First-principles data

Formula & Space group & Functional & Remark & Average altermagnetic spin splitting (HSE06) [eV] \\
\hline
LiPdF4 & I41md & a study of an altermagnet's splitting in HSE06 (with r²SCAN's k-mesh correction) & - & 0.016 \\
V3O5 & Cmc21 & a test of r²SCAN+U's magnetic order (no splitting calculated) & - & 0.000 \\
NiPd2F6 & P42/mnm, #136 & a study of an altermagnet's splitting in HSE06 (with r²SCAN's k-mesh correction) & from a coarse k-mesh & 0.040 \\
Ag2Mn3Cl8 & R-3m & a test of r²SCAN+U's magnetic order (no splitting calculated) & - & 0.000 \\